Pt9CuIn2 [P4/mmm], neutral C_i, 24-atom cell; DFT-PBEsol; reflectivity at 589 nm: 65.70 %; index of refraction at 589 nm: 2.797; optical constant k at λ = 589 nm: 4.267; index of refraction at 193 nm: 1.886; optical constant k at λ = 193 nm: 1.655
ZrSe [I41md]; DFT-PBEsol; reflectivity at 589 nm: 46.23 %; index of refraction at 589 nm: 3.238; index of refraction at 193 nm: 2.355; optical constant k at λ = 193 nm: 2.380